Computed values

We ran PBEsol on r2SCAN+rVV10 geometries on a freestanding (110)-oriented rutile TiO2 (P42/mnm) film 6 cation layers thick (2 × 1 lateral supercell, no passivation, Mg_Ti ×1 and V_O ×1 per 38 Å² cell, dopants in the outermost cation plane) (remark: the same calculation in r2SCAN+rVV10 missed its lab check) and found that its segregation energy from the film's middle (negative if favorable) is -0.361 eV per Mg. When an unsupported (0001) nanosheet of 7 cation layers taken from the wurtzite polymorph of ZnO (P6_3mc) (2×2 supercell, 2 × (OH⁻ on the +P face, H⁺ on the −P face), 1 Mg_Zn per 36 Å² cell in the outermost +P cation layer) is calculated with r2SCAN on r2SCAN+rVV10 geometries (remark: the same calculation in r2SCAN+rVV10 missed its lab check), the segregation energy from the film's middle (negative if favorable) is -0.255 eV per Mg.